First-principles data

* melt-quenched amorphous InGaZnO4 (quench rate 3 K/ps), O atom (of a hydroxyl; neighbours Zn at 1.94 Å (which has 4 O), In at 2.11 Å (5 O); H at 0.990 Å; 0.99 Å from the defect) at interstitial H (charge +1; as a hydroxyl; nearest metals Zn at 2.5 Å, In at 2.6 Å, Ga at 2.9 Å, Zn at 2.9 Å and Zn at 3.1 Å): r²SCAN (remark: such values missed their lab check; a learned potential made the glass; includes a lasting rearrangement of the glass) quadrupole coupling C_Q of ¹⁷O -4.58 MHz, field-gradient asymmetry η 0.46